Computed values

DFT-HSE06 gives a substitutional Ge on the site of a threefold Al with three N neighbours, near an interface of Si₃N₄ on polar Al₀.₂₅Ga₀.₇₅N (Al₀.₂₅Ga₀.₇₅N side of interface 1 with Si₃N₄ (Al₀.₂₅Ga₀.₇₅N(0001), metal polarity), distance 0.7 Å) (remark: one site in one model; the defect moves or rebonds away from this site; this method missed its lab check) a Fermi level position above the Al₀.₂₅Ga₀.₇₅N VBM where the stable charge state changes between +2 and +1 of 1.31 eV.